Simulation summary

cluster of 5 Ti atoms on a single layer of 1T-HfS₂, unreacted with the surface by r²SCAN+rVV10 (remark: this method missed its lab check) -> energy of the heaped or upright form less the flat-lying form 0.19 eV
a 2-atom Au cluster on bare TiN(111), ending in Ti, unreacted with the surface by r²SCAN+rVV10 (remark: this method missed its lab check; the program warned about an electronic state; the slab's magnetism may be an artefact) -> energy of the heaped or upright form less the flat-lying form 2.63 eV
cluster of 6 Ta atoms on Ru(0001), unreacted with the surface by RPBE (remark: the same calculation in r2SCAN+rVV10 missed its lab check; a larger cell may hold a lower, longer shape) -> energy of the heaped or upright form less the flat-lying form 1.22 eV
cluster of 4 Mo atoms on Ag(111), unreacted with the surface by PBEsol (remark: the same calculation in r2SCAN+rVV10 missed its lab check; rests on an intact structure that is metastable against reacting with the surface) -> energy of the heaped or upright form less the flat-lying form 0.83 eV
3-atom Sn cluster on the unpassivated (001) surface of β-Mo₂N-type tetragonal W₂N, unreacted with the surface by r²SCAN+rVV10 (remark: this method missed its lab check; the program warned about an electronic state; the slab's magnetism may be an artefact; the surface is metastable, as it has a lower form) -> energy of the heaped or upright form less the flat-lying form 6.13 eV
Pt ad-cluster of 4 atoms on a freestanding MoS₂ sheet one layer thick, lacking one in 16 of its top S atoms, unreacted with the surface by rev-vdW-DF2 (remark: the same calculation in r2SCAN+rVV10 missed its lab check; the flat form isn't level) -> energy of the heaped or upright form less the flat-lying form -1.08 eV
a 3-atom Rh cluster on α-cristobalite SiO2(101) with 4.9 F per nm², unreacted with the surface by rev-vdW-DF2 (remark: the same calculation in r2SCAN+rVV10 missed its lab check; rests on an intact structure that is metastable against reacting with the surface; the flat form isn't level) -> energy of the heaped or upright form less the flat-lying form 0.00 eV
6-atom Mg cluster on H-passivated Si(111) with one H per surface Si atom, unreacted with the surface by r²SCAN+rVV10 (remark: this method missed its lab check; a larger cell may hold a lower, longer shape) -> energy of the heaped or upright form less the flat-lying form -0.12 eV
adsorbed platinum cluster of 5 atoms on clean monoclinic HfO₂(1̄11), unreacted with the surface by r²SCAN+rVV10 (remark: this method missed its lab check; the flat form isn't level) -> energy of the heaped or upright form less the flat-lying form -0.65 eV
cluster of 5 Ni atoms on Cu(100), unreacted with the surface by r²SCAN+rVV10 (remark: this method missed its lab check) -> energy of the heaped or upright form less the flat-lying form 0.03 eV
bismuth cluster (n = 5) on a graphene support, unreacted with the surface by rev-vdW-DF2 (remark: the same calculation in r2SCAN+rVV10 missed its lab check) -> energy of the heaped or upright form less the flat-lying form -0.82 eV
cluster of 4 Ni atoms on a WS₂ monolayer, unreacted with the surface by PBEsol (remark: the same calculation in r2SCAN+rVV10 missed its lab check) -> energy of the heaped or upright form less the flat-lying form 0.52 eV